DFT results

An In atom (with a share of the trapped electrons; neighbours O at 2.14, 2.22 and 2.39 Å; nearest metal Ga at 3.22 Å; 4.11 Å from the defect) at interstitial H (charge -1; as a hydroxyl; nearest metals Ga at 2.3 Å, Ga at 2.5 Å, In at 2.7 Å, In at 2.9 Å and Ga at 2.9 Å) in a-InGaZnO₄ cooled at a rate of 3 × 10¹² K/s was studied in DFT (r2SCAN) (remark: a learned potential made the glass; it may ionize in a larger cell; metals trap two of the electrons, and in HSE06 such forms are almost never as stable as charge +1; includes a lasting rearrangement of the glass), where its gain ΔNs in sphere-integrated s-state occupation, referenced to the same atom in the defect-free system equals 0.32.